DFT results

| Formula | Space group | Case | Theory | Remark | E_form [eV] | measured |
|---|---|---|---|---|---|---|
| MgAl2 | P-3m1 | neutral Mg self-interstitial, 24-atom cell, Al-rich | PBEsol | - | 3.1 | - |
| ZrTa5C6 | P-3m1 | neutral vacant Ta site (site 1 of 3), 36-atom cell, from the pure elements | PET-OMAD-S (machine-learned potential) | - | 5.9 | - |
| AgCu7O4 | P2/m | neutral vacant Cu site (site 3 of 4), 24-atom cell, from the pure elements | PBEsol | - | 0.5 | - |
| CaMgNi4 | F-43m | neutral Ni-on-Mg antisite defect, 24-atom cell, from the pure elements | PBEsol | - | 1.5 | - |
| Ga3AlN3P | P3m1 | neutral vacant Al site, 32-atom cell, from the pure elements | PBEsol | - | 1.1 | - |
| hafnium titanate | Pmc21 | neutral O self-interstitial, 24-atom cell, from the pure elements | r2SCAN | - | 0.7 | - |
| Rh3Al | P63/mmc | neutral vacant Rh site, 24-atom cell, Rh-rich | PBEsol | - | 1.8 | - |
| β-MoSi2 | P6222 | neutral Li interstitial, 27-atom cell, Si-rich | LDA | doubtful: it includes the strain energy of another functional's geometry | 4.4 | - |
| rutile germanium(IV) oxide | P42/mnm | neutral O self-interstitial, under -2% of biaxial strain in the (001) plane, 24-atom cell, Ge-rich | PBEsol | doubtful: it includes the strain energy of another functional's geometry | 6.1 | - |
| KBi2 | Fd-3m | neutral K vacancy, 24-atom cell, Bi-rich | SCAN | doubtful: it includes the strain energy of another functional's geometry | 0.7 | - |
| diarsenic triselenide | C2/m | neutral Se-on-As antisite defect (3-fold site), 30-atom cell, Se-rich | PBE+D3 | doubtful: it includes the strain energy of another functional's geometry | 1.0 | - |
| Te5Se7 | P1 | neutral Te vacancy (site 2 of 5), 36-atom cell, Se-rich | PBE | doubtful: it includes the strain energy of another functional's geometry | 0.4 | - |
| GeSi5N8 | Pm | neutral Si vacancy (site 4 of 5), 28-atom cell, from the pure elements | PBE | - | 11.1 | - |
| W2Se3Te | Cm | neutral W-on-Te antisite defect, 24-atom cell, from the pure elements | LDA | doubtful: it includes the strain energy of another functional's geometry | 5.0 | - |
| MoSeTe | P-6m2 | neutral Se-on-Te antisite defect, 24-atom cell, from the pure elements | r2SCAN+rVV10 | doubtful: it includes the strain energy of another functional's geometry | -0.8 | - |
| ZrPI | - | neutral Zr-on-I antisite defect in a sheet, 36-atom cell, from the pure elements | PBEsol | - | 4.6 | - |
| aluminium nitride | - | neutral vacant Al site, 36-atom cell, N-rich | LDA | doubtful: it includes the strain energy of another functional's geometry | 6.3 | - |
| gold | - | neutral lattice vacancy, 27-atom cell, from the pure elements | PBE | doubtful: it includes the strain energy of another functional's geometry | 0.3 | Au (Fm-3m): vacancy formation energy 0.98 eV (single vacancy; centre of several quenching determinations) |
| TiSiTaC3 | Imm2 | neutral vacant Ta site, 30-atom cell, from the pure elements | PET-OMAD-S (machine-learned potential) | - | 5.1 | - |
| calcium boride | Pm-3m | neutral vacant B site, 56-atom cell, B-rich | PBE+D2 | doubtful: it includes the strain energy of another functional's geometry | 4.7 | - |
| nickel diarsenide | P-1 | neutral vacant Ni site, 30-atom cell, Ni-rich | PBE | doubtful: it includes the strain energy of another functional's geometry | 1.4 | - |
| hcp elemental magnesium | - | neutral lattice vacancy, 36-atom cell, from the pure elements | r2SCAN | doubtful | 1.0 | Mg (hcp, P63/mmc): vacancy formation energy 0.79 eV (one of two values listed) |
| gray elemental selenium | - | neutral lattice vacancy, under +3% of biaxial strain in the (0001) plane, 27-atom cell, from the pure elements | PET-OMat-S+D3(BJ) (machine-learned potential) | - | 1.2 | - |
| ZrTiN2O | Cc | neutral Ti-on-Zr antisite defect, 30-atom cell, from the pure elements | r2SCAN | doubtful: it includes the strain energy of another functional's geometry | 1.1 | - |